First-principles data

formula  space group  system  method  remark  result  experiment
KV4Mn3O12  P1  -  r²SCAN  -  maximum site-projected spin moment 4.310 Bohr magnetons  -
monoclinic AlGa₅P₆  Cm, no. 8  (100)-plane biaxial strain: +2%  PBE  -  mean atomic volume 21.5 Å³ per atom  -
Na2LiScF6  Fm-3m  -  RPBE  -  calculated VBM–CBM gap 6.57 eV  -
Nb  Im-3m  -  r²SCAN  -  near-Fermi-level density of states (DOS, window half-width ≈ 0.2 eV) 1.442 states/eV per atom; mean carrier speed at the Fermi energy 5.876 10⁵ m/s; modulus of rigidity (Hill average) 28.49 GPa; aggregate Young's modulus Y (VRH) 81.14 GPa; C11 257.0 GPa; C12 138.8 GPa  shear modulus = 37.2 GPa (293 K, isotropic aggregate), Young's modulus = 104.9 GPa (bcc, polycrystal, 298 K), C11 = 246 GPa (bcc), C12 = 134 GPa
HgTe  P3221  +0.5% biaxial strain in the (0001) plane  PBE  -  min. optical phonon freq. at Γ (imag. as negative) 17.21 cm⁻¹  -
Be2Ta  Fd-3m  at 12 GPa  r2SCAN+SOC  -  mean atomic volume 10.8 Å³ per atom  -
rhombohedral ordered Si₀.₅Ge₀.₅  R-3m, no. 166  (11-20)-plane biaxial strain: -1.5%  LDA  -  strain energy E_s 5.822 meV atom⁻¹; average in-plane stress (tensile positive) -3.066 GPa  -
tetragonal NaSb  P4/mmm, no. 123  ε_biax = +2% in the (001) plane, all other strains zero  PBEsol  without LO-TO splitting  maximum zone-center phonon frequency (no LO-TO splitting) 171 cm⁻¹  -
monoclinic Zr₄S₃Se₃Te₂  Pm, no. 6  -  LDA  -  mean atomic volume 24.0 Å³ per atom  -
tetragonal ZnSnO₂  P4mm, no. 99  -  PBE+D3  -  mean atomic volume 16.9 Å³ per atom  -
delafossite CuRhO2  R-3m  -1.6% uniaxial strain along [1-100]  r²SCAN  doubtful  electron effective mass m* 0.55 m_0  -
monoclinic CsSbO₂  C2/c, no. 15  -  PBE  -  calculated minimum direct band gap 2.467 eV  -
TaSnS4  -  sheet, +1.5% uniaxial strain in its plane, at right angles to a shortest lattice vector  CHGNet 0.3.0 (machine-learned potential)  -  strain energy E_s 0.635 meV atom⁻¹; uniaxial stress as force per unit width (positive for tension) 0.315 N/m  -
LaBi2O4Cl  P4/mmm  on the lattice of YBi2O4Cl  PBEsol  -  Debye temperature from elastic constants 297.2 K  -
cubic GeTiO₃  -  -  r²SCAN  -  mean atomic volume 11.5 Å³ per atom  -
trigonal AuCuSn₂  P-3m1, no. 164  ε_[0001] = +1.5%, uniaxial  optB88-vdW  -  mean atomic volume 21.8 Å³ per atom  -
KLaTi2O6  Amm2  -  PET-MAD-S 1.6 (machine-learned potential)  doubtful  mean atomic volume 11.9 Å³ per atom  -
trigonal MgZn₅S₆  P3m1, no. 156  -  PBEsol  -  electron effective mass m* 0.18 m_0  -
hexagonal PdCo₅  P-6m2, no. 187  -  PBE  -  mean atomic volume 11.8 Å³ per atom  -
tetragonal ordered Sn₀.₁Si₀.₄Ge₀.₅  I-4, no. 82  ε_[100] = +1%, uniaxial  r²SCAN  -  unit-cell edge length c 5.639 angstrom; mass density 4.354 g/cm^3; mean distance to the closest neighbouring atom 2.427 angstrom; d_min(Sn–first shell) 2.619 angstrom; distance from Sn to its farthest first-shell neighbor 2.623 angstrom; avg. transverse strain ε_T -0.239 %  -
rhombohedral GaAlNP  R3m, no. 160  -  PET-MAD-S 1.6 (machine-learned potential)  -  formation energy per atom -0.51 eV/atom  -
hexagonal BaFeO₃  P6₃/mmc, no. 194  under +6.75% shear between [1-100] and [11-20]  PBEsol  -  near-Fermi-level density of states (DOS, window half-width ≈ 0.2 eV) 0.302 states/eV per atom; spin polarization near E_F -99.97 %; maximum site-projected spin moment 1.671 Bohr magnetons; strain energy E_s 9.589 meV atom⁻¹; tangential stress 3.466 GPa  -
Ga8Te2Se5S  P3m1  -1.5% uniaxial strain along [11-20]  PBE+D3(BJ)  -  unit-cell parameter a 3.832 angstrom; unit-cell edge length c 32.20 angstrom; mass density 5.076 g/cm^3; mean distance to the closest neighbouring atom 2.476 angstrom; d_min(Ga–first shell) 2.409 angstrom; distance from Ga to its farthest first-shell neighbor 2.615 angstrom  -
cubic NaSbF₆  Fm-3m, no. 225  -  PBEsol  -  modulus of rigidity (Hill average) 8.78 GPa; aggregate Young's modulus Y (VRH) 23.17 GPa; C11 52.71 GPa; C12 5.73 GPa; C44 3.89 GPa  -